{"formula": "TaNbV2O10", "sg": "Pm", "case": "-0.5% biaxial strain in the (100) plane", "xc": "PET-OMat-S (machine-learned potential)", "volume [Å³ per atom]": 16}
{"formula": "Ga4NAs3", "sg": "Cmmm", "case": "at 8 GPa", "xc": "MACE-MPA-0 (machine-learned potential)", "volume [Å³ per atom]": 16}
{"formula": "orthorhombic AuNiCd2Pb2", "sg": "F222", "xc": "PBE", "volume [Å³ per atom]": 22}
{"formula": "rhombohedral HfTi4C2N3", "sg": "R3m", "xc": "PBEsol", "volume [Å³ per atom]": 10}